DFT results

formula, system, method, remark, result
O vacancy with added H and F near the a-SiO2/a-InGaZnO4 interface, 0.3 Å into the a-SiO2 from interface 1, DFT-HSE06, one site in one model; a nearby site is lower; a lower state of another sort isn't counted; not checked against measurements, binding energy (positive if bound) relative to a free H atom and a free F atom (charge +2 before and after) 8.79 eV; binding energy (positive if bound) relative to a free H atom and a free F atom (Fermi level at the VBM of amorphous InGaZnO4) 8.79 eV; binding energy (positive if bound) relative to a free H atom and a free F atom (Fermi level at mid-gap of amorphous InGaZnO4) 8.79 eV; binding energy (positive if bound) relative to a free H atom and a free F atom (Fermi level at the CBM of amorphous InGaZnO4) 8.79 eV
O vacancy with added H and F near the interface of GeO2 on Ge(001), 0.4 Å into the a-GeO2 from interface 1, DFT-HSE06, one site in one model; not checked against measurements, binding energy (positive if bound) relative to a free H atom and a free F atom (charge +2 before and after) 7.55 eV; binding energy (positive if bound) relative to a free H atom and a free F atom (charge +1 before and after) 6.35 eV; binding energy (positive if bound) relative to a free H atom and a free F atom (charge 0 before and after) 6.92 eV; binding energy (positive if bound) relative to a free H atom and a free F atom (Fermi level at the VBM of Ge) 6.96 eV; binding energy (positive if bound) relative to a free H atom and a free F atom (Fermi level at mid-gap of Ge) 6.92 eV; binding energy (positive if bound) relative to a free H atom and a free F atom (Fermi level at the CBM of Ge) 6.92 eV